N (space group P42/mnm)
functional: rSCAN
remark: doubtful
mh* (harmonic average over directions): 4.575 m₀